Simulation summary

Calculations on interstitial O near the interface of SiO2 on Si(001) under 1.5% biaxial compression (0.1 Å into the Si from interface 1, bonded to 2 Si at charge 0, bonded to 2 Si at charge -2) with r2SCAN (remark: one site in one model; one charge is only metastable; the same calculation in HSE06 missed its lab check) yield a 0/-2 CTL with respect to the VBM of Si of 1.95 eV. With r2SCAN, we obtain for an O vacancy near the interface of HfO2/SiO2 on the Si(110) substrate (in a-HfO2, 3.5 Å from interface 2, the first SiO2–HfO2 interface, 3-fold Hf-coordinated site) (remark: one site in one model; one charge is only metastable; the glass itself may hold the carrier; the defect moves or rebonds away from this site; a lower structure may be missing; the same calculation in HSE06 missed its lab check) a +2/+1 CTL with respect to the VBM of Si of 1.18 eV. With r2SCAN, we obtain for vacant N site near the junction of Si4O5N2 with the (001) surface of Si (a-Si4O5N2 side, 2.1 Å from interface 1, site with 3 Si nearest neighbors) (remark: one site in one model; the defect moves or rebonds away from this site; not converged with the cell's size; the same calculation in HSE06 missed its lab check) a +1/0 CTL with respect to the VBM of Si of 0.40 eV. With HSE06, we obtain for interstitial H in the HfO2/Si(001) interface region (0.6 Å into the Si from interface 1, the upper (001) face of Si against HfO2, bonded to 1 O at charge +1, bonded to 1 Hf + 1 Si at charge -1) (remark: one site in one model; a metastable level; this method missed its lab check) a 0/-1 CTL with respect to the VBM of Si of 0.50 eV, a separation of the Si conduction-band bottom from the 0/-1 charge-state transition level, E_CBM − ε of 0.63 eV, an Et − Ev (0/-1), a-HfO2 of 2.67 eV and a trap depth below the conduction band of amorphous HfO2, 0/-1 transition of 2.88 eV. Calculations on H_i near the interfaces of Hf0.5Zr0.5O2 with a SiO2 interlayer on Si(001) (4.8 Å into the amorphous Hf0.5Zr0.5O2 from interface 2, the first interface of SiO2 with Hf0.5Zr0.5O2, bonded to 1 O at charge +1, bonded to 1 Hf + 2 Zr at charge -1) with HSE06 (remark: one site in one model; this method missed its lab check) yield a +1/-1 CTL with respect to the VBM of Si of 0.25 eV, a separation of the Si conduction-band bottom from the +1/-1 charge-state transition level, E_CBM − ε of 0.88 eV, an Et − Ev (+1/-1), a-SiO2 of 3.76 eV, a trap depth below the conduction band of amorphous SiO2, +1/-1 transition of 3.72 eV, an Et − Ev (+1/-1), a-Hf0.5Zr0.5O2 of 3.46 eV and a trap depth below the conduction band of amorphous Hf0.5Zr0.5O2, +1/-1 transition of 1.85 eV. With HSE06, we obtain for an N vacancy near the interface of Si3N4 on Si(001) (2.4 Å into the amorphous Si3N4 from interface 1, at a site bonded to 3 Si) (remark: one site in one model; a metastable level; this method missed its lab check) a 0/-1 CTL with respect to the VBM of Si of 0.22 eV, a separation of the Si conduction-band bottom from the 0/-1 charge-state transition level, E_CBM − ε of 0.91 eV, an Et − Ev (0/-1), a-Si3N4 of 1.67 eV and a trap depth below the conduction band of amorphous Si3N4, 0/-1 transition of 2.77 eV. With r2SCAN, we obtain for an O vacancy near the interface of Si2N2O on Si(001) (1.8 Å into the amorphous Si2N2O from interface 2, at a site bonded to 2 Si) (remark: one site in one model; one charge is only metastable; a lower state of another sort isn't counted; the same calculation in HSE06 missed its lab check) a +2/+1 CTL with respect to the VBM of Si of -0.36 eV.